DFT results

Sb2SeTe2, two-dimensional (2D) nanosheet by PBE0@PBE => ionization energy 5.31 eV